DFT results

Task: estimate the DFT (PBEsol) result for Mn2Pd9Al (No. 123).
Answer: density of states within about 0.4 eV of the Fermi level 0.849 states/eV per atom, spin polarisation near the Fermi level 8.76 % and largest spin moment on one atom 3.860 μB

Q: What does WC give for C15 EuIr2?
A: The density of states within about 0.4 eV of the Fermi level is 2.354 states/eV per atom, the spin polarisation near the Fermi level is 71.47 % and the largest spin moment on one atom is 6.517 μB.

Q: What does DFT (r2SCAN) give for a Cl-on-O substitution (Cl_{O}) (next to 1 Hf and 2 Nb) in HfNb2VO8 (No. 65) (1 out of 16)?
A: The density of states within about 0.4 eV of the Fermi level is 0.173 states/eV per atom, the spin polarisation near the Fermi level is 94.33 %, the net spin moment of the cell is 5 μB and the largest spin moment on one atom is 1.922 μB.

Q: What does DFT (PBEsol) give for Ca2Zn3GaGe4 (No. 115)?
A: The density of states within about 0.4 eV of the Fermi level is 0.237 states/eV per atom.